We ran r2SCAN+rVV10 on a surface O atom (bonded to H and 2 Hf; level with the adsorbate-free surface's top heavy atom) beside reacted hexafluoroacetylacetone (enol) (split into C5HF6O2 (on Hf and O) and H (on O)) on bare monoclinic HfO2(001) (coverage 0.95 per nm²) (remark: the surface is metastable, as it has a lower form; other products may be lower) and found that its O–H bond length is 0.97 angstrom, its minimum O–Hf bond length is 2.07 angstrom and its max. O-Hf bond distance is 2.25 angstrom. We ran rev-vdW-DF2 on r2SCAN+rVV10 geometries on one Pb atom on a substrate-free 1T-HfS2 single layer with an isolated S vacancy in the upper atomic plane of S (remark: the same calculation in r2SCAN+rVV10 missed its lab check) and found that its adsorption energy at the most stable site, relative to the isolated atom (positive = bound) is 2.99 eV, its saddle-point energy for passing through, measured from the free-atom limit is 1.44 eV, its most favorable site energy, adatom on the perfect sheet as reference is -0.82 eV and its relative energy of the pass-through transition state (zero: adatom on pristine sheet) is 3.62 eV. We ran harmonic transition-state theory on rev-vdW-DF2 on loss of one H atom from adsorbed CH3CH2CH2CH to the surface, forming CH3CH2CH2C* and H*, on Al-terminated Ni2Al3(10-11) (remark: this method missed its lab check on barriers) and found that its log10 of the rate constant of the forward reaction in s⁻¹ at 200 °C is 0.3, its log10 of the rate constant of the forward reaction in s⁻¹ at 300 °C is 2.5, its log10 of the rate constant of the forward reaction in s⁻¹ at 400 °C is 4.1 and its log10 of the reverse rate coefficient in s⁻¹ per surface site at 300 °C, for unit coverages of the reacting species is -2.2. When a short-circuited metal-insulator-metal stack (metal: Rh(111), insulator: wurtzite Zn0.67Mg0.33O(0001)) (8 cation planes thick, ordered alloy with zigzag chains of the rarer cation, fcc Rh strained to fit the film, abrupt single-domain model, at the interface that the polarization points away from) is calculated with r2SCAN+rVV10 (remark: not checked against measurements), the areal density of O(film)–Rh(electrode) contacts is 11.0 per nm², the minimum d(O–Rh) across the interface (film O, electrode Rh) is 2.10 angstrom, the mean interfacial bond length between film O and electrode Rh is 2.22 angstrom, the areal density of Zn(film)–Rh(electrode) contacts is 11.0 per nm², the minimum d(Zn–Rh) across the interface (film Zn, electrode Rh) is 2.72 angstrom and the mean interfacial bond length between film Zn and electrode Rh is 2.95 angstrom. We ran hybrid DFT (HSE06) on an Er atom occupying an Al lattice site in yttrium aluminum garnet (YAG) (on the 16a site with 6 O neighbours at a mean 1.92 Å) (remark: this charge state isn't settled) and found that its minimum Er–O interatomic distance in charge state +1 is 2.17 angstrom, its Er displacement from the ideal lattice site, charge state +1 is 0.06 angstrom, its minimum Er–O interatomic distance in charge state 0 is 2.18 angstrom and its Er displacement from the ideal lattice site, charge state 0 is 0.00 angstrom. When the gas-phase ion-pair formation e⁻ + RhCp(vtms)(CO) → Rh(vtms)(CO)⁺ (rearranged) + Cp⁻ + e⁻ (vtms: vinyltrimethylsilane) is calculated with B2GP-PLYP-D3(BJ)//ωB97X-D3(BJ) (remark: not checked against measurements), the thermodynamic threshold (T = 0 K) is 8.50 eV. We ran r2SCAN+rVV10 on orthorhombic antipolar Hf0.5Zr0.5O2 (space group No. 61, Pbca) containing scandium on 12.5% of its cation sites and charge-balancing oxygen vacancies on 3.12% of its O sites (clamped to the polar phase's (111) plane at -2% biaxial strain, in its own lowest orientation, one quasi-random Hf14Zr14Sc4O62 cell) (remark: not checked against measurements; the polar phase is strongly distorted) and found that its energy difference from the polar Pca2_1 film, E − E_film(Pca2_1) is -1.0 meV per formula unit. When an O atom (of a hydroxyl; neighbours Zn at 1.91 Å (which has 4 O), Zn at 1.96 Å (4 O); H at 0.984 Å; 0.98 Å from the defect) at interstitial H (charge +1; as a hydroxyl; nearest metals Zn at 2.3 Å, Zn at 2.4 Å, Ga at 2.5 Å, Zn at 2.8 Å and Zn at 3.0 Å) in a-GaZnO (Ga:Zn = 1:2) (1 eV broadening, energy scale calibrated to ZnO's measured peak) is calculated with r2SCAN with a full core hole (remark: such values missed their lab check; a learned potential made the glass), the photon energy at which the O K-edge absorption cross section first reaches 0.25 Mb is 533.35 eV, the centre of gravity of the oxygen K-edge X-ray absorption spectrum over 528–548 eV is 539.51 eV, the oxygen K-edge absorption peak energy (1st of 2 peaks) is 538.2 eV and the absorption peak position E_peak at the O K edge (peak 2 of 2) is 545.0 eV.